Calculated properties

CuAg(110) in P4/nmm, tetragonal (7.9 Å thick) was studied in r²SCAN, where its ⟨dNN⟩ equals 2.523 angstrom, its slab thickness between the outermost nuclei equals 6.146 angstrom and its shortest interatomic distance equals 2.394 angstrom. A neutral Pd vacancy in FePd in P63/mmc (36-atom cell) was studied in PBEsol, where its mean outward NN displacement Δr around the defect equals -0.049 angstrom and its maximum displacement of a host atom from its unrelaxed position equals 0.055 angstrom. Within SevenNet-0 (machine-learned potential), Nb3N5(001) in Cmcm, orthorhombic (10.3 Å thick) is found to have a surface energy σ of 1.02 J/m2. Within WC, ZnAlInO4 in Cm, monoclinic is found to have a hole effective mass (harmonic mean over directions) of 2.468 m_0. In the lab, Ag (Fm-3m) shows a mean surface energy of 1.13 J/m² (solid-vapor). Within EAM (force field), 3C-Ag(001) (12.2 Å thick) is found to have a surface energy σ of 0.94 J/m2. When CoLiO2 (R-3m) is measured, the work function is 4.36 eV (p-type). layered CoLiO2(11-20) (5.6 Å thick) was studied in PBEsol, where its work function equals 4.36 eV. MnP-type RuP(100) (11.0 Å thick) was studied in LDA (remark: doubtful: it includes the strain energy of another functional's geometry), where its surface energy σ equals 2.64 J/m2. Within PBEsol, CuLuS2(11-20) in P3m1, trigonal (7.6 Å thick) is found to have an EA of 3.05 eV.